r²SCAN predicts that Ga4Au4Ba in No. 137 has a rigidity modulus of 15 GPa and a Young's modulus E of 43 GPa.
r²SCAN gives YCu3Se3 in R-3 a rigidity modulus of 27 GPa and a Young's modulus E of 71 GPa.
r2SCAN+rVV10 gives ZnLa2O4 in No. 62 a rigidity modulus of 38 GPa and a Young's modulus E of 100 GPa.
r²SCAN gives Ca2FeO4 in Cmce a rigidity modulus of 71 GPa and a Young's modulus E of 181 GPa.